First-principles data

- Ir3PtSn4 (Pmn21): LDA shear modulus 60 GPa, Young's modulus 163 GPa
- Pd3PtAs8 (P21/c): r2SCAN+rVV10 shear modulus 76 GPa, Young's modulus 192 GPa